At the B2GP-PLYP-D3(BJ)//ωB97X-D3(BJ) level, the gas-phase dissociative ionization e⁻ + GaCl2(NH3) → GaCl(NH3) + Cl⁺ + 2 e⁻ (remark: not checked against measurements) shows a thermochemical threshold energy at 0 K of 15.43 eV.